Formula; Symmetry; System; Functional; Remark; Result
Cu; Fm-3m; substrate-free layer, 3.04 nm thick, parallel to the (100) plane, 17 ML, T = 300 K, I ∥ [011]; RPBE on rescaled r2SCAN geometries; not checked against measurements; "ballistic conductance normalised to width 44.0 G₀/nm; ballistic conductance per unit cross-sectional area 1.09 ×10¹⁵ S/m²; ratio of ballistic conductance per cross-sectional area to that of the bulk 0.976; relative conductivity σ/σ_bulk (constant-τ approximation, same τ for both) 0.927"
TiAl; P4/mmm; substrate-free layer, 0.42 nm thick, parallel to the (110) plane, indices of the four-atom cell, 3 atomic layers, both faces Al-terminated, 300 K, current along [1-10]; RPBE on rescaled r2SCAN geometries; not checked against measurements; "conductance per unit width in the ballistic limit (Fermi energy shifted by -0.2 eV) 5.52 G₀/nm; conductance per unit width in the ballistic limit (Fermi energy shifted by -0.1 eV) 4.42 G₀/nm; conductance per unit width in the ballistic limit (Fermi energy shifted by +0.1 eV) 4.19 G₀/nm; conductance per unit width in the ballistic limit (Fermi energy shifted by +0.2 eV) 4.16 G₀/nm"
W; Im-3m; substrate-free layer, 3.02 nm thick, parallel to the (111) plane, 33 ML, T = 300 K, I ∥ [10-1]; PBEsol + non-self-consistent spin-orbit coupling on rescaled r2SCAN geometries; not checked against measurements; "conductance per unit width in the ballistic limit (Fermi energy shifted by -0.2 eV) 17.0 G₀/nm; conductance per unit width in the ballistic limit (Fermi energy shifted by -0.1 eV) 14.6 G₀/nm; conductance per unit width in the ballistic limit (Fermi energy shifted by +0.1 eV) 13.8 G₀/nm; conductance per unit width in the ballistic limit (Fermi energy shifted by +0.2 eV) 15.1 G₀/nm"
TiSi; Pnma; substrate-free layer, 1.3 nm thick, parallel to the (100) plane, 16 atomic layers thick, terminated on each side by Ti 0.86 Å above the next Si plane before relaxation, current in the [010] direction at 300 K; PBEsol on rescaled r2SCAN geometries; "not checked against measurements; very sensitive to the Fermi level"; "conductance per unit width in the ballistic limit (Fermi energy shifted by -0.2 eV) 5.13 G₀/nm; conductance per unit width in the ballistic limit (Fermi energy shifted by -0.1 eV) 4.55 G₀/nm; conductance per unit width in the ballistic limit (Fermi energy shifted by +0.1 eV) 4.02 G₀/nm; conductance per unit width in the ballistic limit (Fermi energy shifted by +0.2 eV) 5.18 G₀/nm"
Ir; Fm-3m; substrate-free layer, 0.95 nm thick, parallel to the (110) plane, 7 ML, T = 300 K, I ∥ [1-10]; PBEsol + non-self-consistent spin-orbit coupling on rescaled r2SCAN geometries; not checked against measurements; "ballistic conductance normalised to width 17.6 G₀/nm; ballistic conductance per unit cross-sectional area 1.44 ×10¹⁵ S/m²; ratio of ballistic conductance per cross-sectional area to that of the bulk 0.741; relative conductivity σ/σ_bulk (constant-τ approximation, same τ for both) 0.445"
CoSi2; Fm-3m; substrate-free layer, 0.61 nm thick, parallel to the (111) plane, atomic layers: 6, termination: Si on Co (both surfaces), as-cut outer layer spacing: 0.77 Å, adsorbate: O (ordered, top surface), coverage: 8.2 atoms/nm², temperature: 300 K, current direction: [1-21]; PBEsol on rescaled r2SCAN geometries; not checked against measurements; "ballistic conductance normalised to width 6.96 G₀/nm; ballistic conductance per unit cross-sectional area 0.879 ×10¹⁵ S/m²; ratio of ballistic conductance per cross-sectional area to that of the bulk 1.07; relative conductivity σ/σ_bulk (constant-τ approximation, same τ for both) 0.664; fraction of the adsorbate-free film's ballistic conductance along the same lattice direction 0.853"
Ru; P63/mmc; free-standing 0.64 nm thick (0001) film, 3 atomic layers, with 7.9 Cl atoms/nm² adsorbed in an ordered layer on the top face, 300 K, current along [11-20]; RPBE on rescaled r2SCAN geometries; "not checked against measurements; the adsorbed atoms are so close that they probably repel and overlap"; "conductance per unit width in the ballistic limit (Fermi energy shifted by -0.2 eV) 11.1 G₀/nm; conductance per unit width in the ballistic limit (Fermi energy shifted by -0.1 eV) 11.5 G₀/nm; conductance per unit width in the ballistic limit (Fermi energy shifted by +0.1 eV) 12.0 G₀/nm; conductance per unit width in the ballistic limit (Fermi energy shifted by +0.2 eV) 12.2 G₀/nm"
NiSi; Pnma; substrate-free layer, 1.28 nm thick, parallel to the (100) plane, 20 atomic layers thick, terminated on each side by Si 0.87 Å above the next Ni plane before relaxation, current in the [001] direction at 300 K; RPBE on rescaled r2SCAN geometries; not checked against measurements; "ballistic conductance normalised to width 6.13 G₀/nm; ballistic conductance per unit cross-sectional area 0.366 ×10¹⁵ S/m²; ratio of ballistic conductance per cross-sectional area to that of the bulk 0.746; relative conductivity σ/σ_bulk (constant-τ approximation, same τ for both) 0.391"
Os; P63/mmc; free-standing 2.38 nm thick (0001) film, 11 atomic layers, 300 K, current along [1-100]; r2SCAN; not checked against measurements; "ballistic conductance normalised to width 38.0 G₀/nm; ballistic conductance per unit cross-sectional area 1.24 ×10¹⁵ S/m²; ratio of ballistic conductance per cross-sectional area to that of the bulk 1.10; relative conductivity σ/σ_bulk (constant-τ approximation, same τ for both) 0.987"
CuAl2; I4/mcm; free-standing 1.87 nm thick (101) film, 30 atomic layers, both faces Al-terminated and cut 0.34 Å above the next Cu layer, 300 K, current along [1-1-1]; RPBE on rescaled r2SCAN geometries; not checked against measurements; "conductance per unit width in the ballistic limit (Fermi energy shifted by -0.2 eV) 14.2 G₀/nm; conductance per unit width in the ballistic limit (Fermi energy shifted by -0.1 eV) 14.9 G₀/nm; conductance per unit width in the ballistic limit (Fermi energy shifted by +0.1 eV) 14.4 G₀/nm; conductance per unit width in the ballistic limit (Fermi energy shifted by +0.2 eV) 14.1 G₀/nm"
Mo; Im-3m; substrate-free layer, 3 nm thick, parallel to the (111) plane, 33 ML, T = 300 K, I ∥ [10-1]; PBEsol on rescaled r2SCAN geometries; not checked against measurements; "conductance per unit width in the ballistic limit (Fermi energy shifted by -0.2 eV) 22.2 G₀/nm; conductance per unit width in the ballistic limit (Fermi energy shifted by -0.1 eV) 22.4 G₀/nm; conductance per unit width in the ballistic limit (Fermi energy shifted by +0.1 eV) 20.5 G₀/nm; conductance per unit width in the ballistic limit (Fermi energy shifted by +0.2 eV) 22.3 G₀/nm"
NiAl; Pm-3m; substrate-free layer, 0.72 nm thick, parallel to the (100) plane, thickness 5 atomic layers, two Al-terminated surfaces, plus an ordered top-side Cl adlayer, areal density 6.1 at./nm², T = 300 K, I ∥ [011]; r2SCAN; not checked against measurements; "ballistic conductance normalised to width 7.49 G₀/nm; ballistic conductance per unit cross-sectional area 0.812 ×10¹⁵ S/m²; ratio of ballistic conductance per cross-sectional area to that of the bulk 0.789; relative conductivity σ/σ_bulk (constant-τ approximation, same τ for both) 0.858"
IrAl; Pm-3m; substrate-free layer, 0.64 nm thick, parallel to the (110) plane, 3 ML, T = 300 K, I ∥ [001]; RPBE on rescaled r2SCAN geometries; not checked against measurements; "conductance per unit width in the ballistic limit (Fermi energy shifted by -0.2 eV) 8.52 G₀/nm; conductance per unit width in the ballistic limit (Fermi energy shifted by -0.1 eV) 8.64 G₀/nm; conductance per unit width in the ballistic limit (Fermi energy shifted by +0.1 eV) 8.31 G₀/nm; conductance per unit width in the ballistic limit (Fermi energy shifted by +0.2 eV) 7.86 G₀/nm"
MoP; P-6m2; substrate-free layer, 1.11 nm thick, parallel to the (0001) plane, 7 atomic layers, Mo-terminated on both sides, T = 300 K, transport along [11-20]; PBEsol on rescaled r2SCAN geometries; not checked against measurements; "conductance per unit width in the ballistic limit (Fermi energy shifted by -0.2 eV) 11.7 G₀/nm; conductance per unit width in the ballistic limit (Fermi energy shifted by -0.1 eV) 11.3 G₀/nm; conductance per unit width in the ballistic limit (Fermi energy shifted by +0.1 eV) 9.24 G₀/nm; conductance per unit width in the ballistic limit (Fermi energy shifted by +0.2 eV) 9.19 G₀/nm"
RuAl; Pm-3m; substrate-free layer, 1.04 nm thick, parallel to the (100) plane, thickness 7 atomic layers, two Al-terminated surfaces, plus an ordered top-side F adlayer, areal density 5.6 at./nm², T = 300 K, I ∥ [011]; RPBE on rescaled r2SCAN geometries; not checked against measurements; "conductance per unit width in the ballistic limit (Fermi energy shifted by -0.2 eV) 14.2 G₀/nm; conductance per unit width in the ballistic limit (Fermi energy shifted by -0.1 eV) 12.7 G₀/nm; conductance per unit width in the ballistic limit (Fermi energy shifted by +0.1 eV) 9.62 G₀/nm; conductance per unit width in the ballistic limit (Fermi energy shifted by +0.2 eV) 8.65 G₀/nm"
Ta; Im-3m; substrate-free layer, 0.7 nm thick, parallel to the (110) plane, 3 ML, T = 300 K, I ∥ [1-1-1]; PBEsol on rescaled r2SCAN geometries; not checked against measurements; "ballistic conductance normalised to width 13.1 G₀/nm; ballistic conductance per unit cross-sectional area 1.46 ×10¹⁵ S/m²; ratio of ballistic conductance per cross-sectional area to that of the bulk 0.809; relative conductivity σ/σ_bulk (constant-τ approximation, same τ for both) 0.716"
Co; P63/mmc; free-standing 0.79 nm thick (0001) film, 4 atomic layers, 300 K, current along [11-20]; PBEsol; "not checked against measurements; a lower magnetic state may have been missed"; "ballistic conductance normalised to width 12.6 G₀/nm; ballistic conductance per unit cross-sectional area 1.24 ×10¹⁵ S/m²; ratio of ballistic conductance per cross-sectional area to that of the bulk 1.11; relative conductivity σ/σ_bulk (constant-τ approximation, same τ for both) 1.31; percentage of ballistic conductance carried by majority-spin electrons 44 %"
Al3Sc; Pm-3m; substrate-free layer, 3.07 nm thick, parallel to the (111) plane, slab of 13 atomic layers, ordered H adlayer (3.5 atoms/nm²) on the top surface, 300 K, transport along [10-1]; PBEsol on rescaled r2SCAN geometries; not checked against measurements; "conductance per unit width in the ballistic limit (Fermi energy shifted by -0.2 eV) 15.8 G₀/nm; conductance per unit width in the ballistic limit (Fermi energy shifted by -0.1 eV) 14.3 G₀/nm; conductance per unit width in the ballistic limit (Fermi energy shifted by +0.1 eV) 15.3 G₀/nm; conductance per unit width in the ballistic limit (Fermi energy shifted by +0.2 eV) 14.9 G₀/nm"
TaP; I4_1md; substrate-free layer, 0.43 nm thick, parallel to the (112) plane, thickness: 4 atomic layers, surfaces: nonequivalent, top termination: Ta, temperature: 300 K, current direction: [11-1]; r2SCAN; not checked against measurements; "conductance per unit width in the ballistic limit (Fermi energy shifted by -0.2 eV) 2.86 G₀/nm; conductance per unit width in the ballistic limit (Fermi energy shifted by -0.1 eV) 0.922 G₀/nm; conductance per unit width in the ballistic limit (Fermi energy shifted by +0.1 eV) 1.07 G₀/nm; conductance per unit width in the ballistic limit (Fermi energy shifted by +0.2 eV) 2.33 G₀/nm"
Ag; Fm-3m; free-standing 2.37 nm thick (111) film, 10 atomic layers, 300 K, current along [1-21]; RPBE on rescaled r2SCAN geometries; not checked against measurements; "conductance per unit width in the ballistic limit (Fermi energy shifted by -0.2 eV) 24.7 G₀/nm; conductance per unit width in the ballistic limit (Fermi energy shifted by -0.1 eV) 25.1 G₀/nm; conductance per unit width in the ballistic limit (Fermi energy shifted by +0.1 eV) 25.4 G₀/nm; conductance per unit width in the ballistic limit (Fermi energy shifted by +0.2 eV) 25.9 G₀/nm"
NbAs; I4_1md; substrate-free layer, 1.18 nm thick, parallel to the (001) plane, 8-atomic-layer asymmetric slab, ordered N adsorption on the Nb-terminated top side at 8.3 × 10¹⁴ atoms/cm², 300 K, conduction along the low-conductance in-plane <100> axis; r2SCAN; not checked against measurements; "conductance per unit width in the ballistic limit (Fermi energy shifted by -0.2 eV) 6.67 G₀/nm; conductance per unit width in the ballistic limit (Fermi energy shifted by -0.1 eV) 6.59 G₀/nm; conductance per unit width in the ballistic limit (Fermi energy shifted by +0.1 eV) 3.80 G₀/nm; conductance per unit width in the ballistic limit (Fermi energy shifted by +0.2 eV) 3.01 G₀/nm"
RhAl; Pm-3m; substrate-free layer, 2.95 nm thick, parallel to the (110) plane, 14 ML, T = 300 K, I ∥ [001]; r2SCAN; not checked against measurements; "conductance per unit width in the ballistic limit (Fermi energy shifted by -0.2 eV) 17.0 G₀/nm; conductance per unit width in the ballistic limit (Fermi energy shifted by -0.1 eV) 18.0 G₀/nm; conductance per unit width in the ballistic limit (Fermi energy shifted by +0.1 eV) 19.5 G₀/nm; conductance per unit width in the ballistic limit (Fermi energy shifted by +0.2 eV) 21.4 G₀/nm"
MoSi2; I4/mmm; substrate-free layer, 0.78 nm thick, parallel to the (001) plane, atomic layers: 6, termination: Si on Mo (both surfaces), as-cut outer layer spacing: 1.29 Å, adsorbate: F (ordered, top surface), coverage: 9.7 atoms/nm², temperature: 300 K, current direction: [010]; r2SCAN; not checked against measurements; "ballistic conductance normalised to width 5.07 G₀/nm; ballistic conductance per unit cross-sectional area 0.502 ×10¹⁵ S/m²; ratio of ballistic conductance per cross-sectional area to that of the bulk 4.64; relative conductivity σ/σ_bulk (constant-τ approximation, same τ for both) 3.32"
TaN; P-6m2; free-standing 0.51 nm thick (10-10) film, 4 atomic layers, unlike faces with the top one Ta-terminated, 300 K, current along [1-210]; RPBE on rescaled r2SCAN geometries; "not checked against measurements; a lower magnetic state may have been missed"; "ballistic conductance normalised to width 5.36 G₀/nm; ballistic conductance per unit cross-sectional area 0.809 ×10¹⁵ S/m²; ratio of ballistic conductance per cross-sectional area to that of the bulk 19.6; relative conductivity σ/σ_bulk (constant-τ approximation, same τ for both) 21.6"